DFT results

r²SCAN predicts that In on Al's site near the interface of Al2O3 on As-terminated In0.5Ga0.5As(001) (in amorphous Al2O3, 0.4 Å from interface 1, where the upper (001) face of In0.5Ga0.5As, terminated by As, meets Al2O3, with 4 bonds to O) (remark: one site in one model; one charge is only metastable; the glass itself may hold the carrier; includes a wider rearrangement of the stack; not converged with the cell's size; the same calculation in HSE06 missed its lab check) has a thermodynamic charge transition level ε(0/-1) referenced to the In0.5Ga0.5As valence band maximum of 0.41 eV and a thermodynamic charge transition level ε(-1/-2) referenced to the In0.5Ga0.5As valence band maximum of -0.03 eV.